DFT results

## EtSH adsorbed on Si0.5Ge0.5(100)-(2×1), with one H on each dimer atom, coverage 0.82 per nm², intact
r2SCAN+rVV10 results
remark: one random arrangement of the alloy
deformation energy of the surface: 0.01 eV
deformation energy of the adsorbate: 0.00 eV
interaction energy of the deformed adsorbate and surface: -0.29 eV
nonlocal dispersion term of the adsorption energy: -0.21 eV

## acetylacetone (enol) adsorbed on Si(111), with one Cl on each top Si atom, non-dissociative adsorption, θ = 0.87 nm⁻²
r2SCAN+rVV10 results
deformation energy of the surface: 0.00 eV
deformation energy of the adsorbate: 0.00 eV
interaction energy of the deformed adsorbate and surface: -0.40 eV
nonlocal dispersion term of the adsorption energy: -0.27 eV

## H2 on the (0001) face of low-quartz SiO2 bearing 9.7 geminal silanol groups per nm², non-dissociative adsorption, θ = 0.70 nm⁻²
r2SCAN+rVV10 results
deformation energy of the surface: 0.00 eV
deformation energy of the adsorbate: 0.00 eV
interaction energy of the deformed adsorbate and surface: -0.07 eV
nonlocal dispersion term of the adsorption energy: -0.04 eV
zero-point energy change on adsorption: 0.05 eV
highest harmonic wavenumber of the adsorbate: 4396 cm-1

## MeNHNH2 adsorbed on bare Cu(111), non-dissociative adsorption, θ = 1.14 nm⁻²
r2SCAN+rVV10 results
deformation energy of the surface: 0.11 eV
deformation energy of the adsorbate: 0.15 eV
interaction energy of the deformed adsorbate and surface: -1.40 eV
nonlocal dispersion term of the adsorption energy: -0.34 eV

## SiCl2/a-Al2O3 with 7.2 surface OH groups per nm², non-dissociative adsorption, θ = 0.90 nm⁻²
r2SCAN+rVV10 results
remark: one small patch, and a learned potential made the glass; the surface is metastable, as it has a lower form; at best metastable, as a reacted form is lower in r2SCAN+rVV10; a bond of the surface opens
deformation energy of the surface: 0.40 eV
deformation energy of the adsorbate: 0.13 eV
interaction energy of the deformed adsorbate and surface: -2.48 eV
nonlocal dispersion term of the adsorption energy: -0.31 eV
zero-point energy change on adsorption: 0.04 eV
highest harmonic wavenumber of the adsorbate: 478 cm-1

## AlMe3 adsorbed on chlorinated monoclinic HfO2(-111), with 2.3 terminal Cl and 6.9 bridging Cl per nm², non-dissociative adsorption, θ = 0.76 nm⁻²
r2SCAN+rVV10 results
deformation energy of the surface: 0.04 eV
deformation energy of the adsorbate: 0.10 eV
interaction energy of the deformed adsorbate and surface: -0.74 eV
nonlocal dispersion term of the adsorption energy: -0.29 eV

## atomic F adsorbed on bare Ru(0001), coverage 0.99 per nm²
r2SCAN+rVV10 results
deformation energy of the surface: 0.03 eV
interaction energy of the deformed adsorbate and surface: -4.23 eV
nonlocal dispersion term of the adsorption energy: -0.09 eV
zero-point energy change on adsorption: 0.04 eV
highest harmonic wavenumber of the adsorbate: 382 cm-1

## atomic H adsorbed on bare cubic TaN(100), distorted, coverage 0.65 per nm²
r2SCAN+rVV10 results
remark: distant slab atoms move, so it may depend on the cell's size; the thin slab distorts; the surface is metastable, as it has a lower form
deformation energy of the surface: 0.35 eV
interaction energy of the deformed adsorbate and surface: -3.24 eV
nonlocal dispersion term of the adsorption energy: -0.02 eV
zero-point energy change on adsorption: 0.19 eV
highest harmonic wavenumber of the adsorbate: 1758 cm-1

## MoO2Cl2 adsorbed on bare β-Mo2N(001), coverage 0.69 per nm², intact
r2SCAN+rVV10 results
remark: the surface is metastable, as it has a lower form
deformation energy of the surface: 0.80 eV
deformation energy of the adsorbate: 4.98 eV
interaction energy of the deformed adsorbate and surface: -11.55 eV
nonlocal dispersion term of the adsorption energy: -0.68 eV
zero-point energy change on adsorption: 0.03 eV
highest harmonic wavenumber of the adsorbate: 727 cm-1

## TaF5 on an otherwise clean Co(0001) surface, non-dissociative adsorption, θ = 1.19 nm⁻²
r2SCAN+rVV10 results
deformation energy of the surface: 0.13 eV
deformation energy of the adsorbate: 1.52 eV
interaction energy of the deformed adsorbate and surface: -2.63 eV
nonlocal dispersion term of the adsorption energy: -0.47 eV
zero-point energy change on adsorption: -0.01 eV
highest harmonic wavenumber of the adsorbate: 667 cm-1

## SiMe3(NEt2) adsorbed on bare TiN(100), non-dissociative adsorption, θ = 0.86 nm⁻²
r2SCAN+rVV10 results
deformation energy of the surface: 0.02 eV
deformation energy of the adsorbate: 0.20 eV
interaction energy of the deformed adsorbate and surface: -1.19 eV
nonlocal dispersion term of the adsorption energy: -0.71 eV

## SiMe2(NMe2)2 adsorbed on a free sheet of graphene, non-dissociative adsorption, θ = 0.77 nm⁻²
r2SCAN+rVV10 results
deformation energy of the surface: 0.00 eV
deformation energy of the adsorbate: 0.06 eV
interaction energy of the deformed adsorbate and surface: -0.58 eV
nonlocal dispersion term of the adsorption energy: -0.41 eV

## AlMe2(OiPr) adsorbed on Mo(110), with half a layer of O in threefold hollows (2×1), non-dissociative adsorption, θ = 0.89 nm⁻²
r2SCAN+rVV10 results
remark: at best metastable, as a reacted form is lower in r2SCAN+rVV10
deformation energy of the surface: 0.39 eV
deformation energy of the adsorbate: 1.15 eV
interaction energy of the deformed adsorbate and surface: -4.07 eV
nonlocal dispersion term of the adsorption energy: -0.75 eV

## atomic F adsorbed on a free monolayer of MoSe2, coverage 0.66 per nm²
r2SCAN+rVV10 results
deformation energy of the surface: 0.03 eV
interaction energy of the deformed adsorbate and surface: -1.61 eV
nonlocal dispersion term of the adsorption energy: -0.07 eV
zero-point energy change on adsorption: 0.03 eV
highest harmonic wavenumber of the adsorbate: 340 cm-1